DFT results

Q: What does r2SCAN ΔSCF give for an O atom (neighbours Ga at 1.82 Å (which has 4 O), Ga at 1.91 Å (4 O), Ga at 1.92 Å (4 O); 1.84 Å from the defect) at an O vacancy (charge +2; the missing O was bonded to 1 In and 2 Ga; nearest metals Ga at 1.9 Å, Ga at 2.2 Å, In at 2.7 Å, Ga at 3.2 Å and Zn at 3.5 Å) in low-density non-crystalline InGaZnO4 (mass density 5.24 g/cm³) (remark: not checked against measurements; a learned potential made the glass; without the cell's charged background, about 0.2 eV higher per unit of positive charge)?
A: The oxygen 1s core-level binding energy minus its mean value in the film without defects is 1.06 eV.

Q: What does RPBE give for the Nb_Cu defect in fcc copper (remark: the same calculation in PBEsol missed its lab check)?
A: The triply degenerate eigenvalue of the elastic dipole tensor (> 0 for dilatation of the crystal) is 6.0 eV.